Simulation summary

compound, system, method, remark, segregation energy from substitutional solution in the RhAl bulk (negative when the solute is bound) [eV]
substitutional W on the Al site at the Σ3 (111)[1-10] symmetric tilt grain boundary of CsCl-type RhAl, "substituting on the most open Al site, one solute atom per 0.61 nm²", DFT (r2SCAN), not checked against measurements, -0.53